* KTlAg2Br6 (R3): r2SCAN+rVV10 shifted to the HSE06 gap n_∞ 2.21, electronic contribution to the dielectric constant 4.88, index of refraction at 589 nm 2.08, birefringence in the long-wavelength limit 0.004, birefringence at 589 nm 0.004, direct absorption onset at α = 1 μm⁻¹ 1.43 eV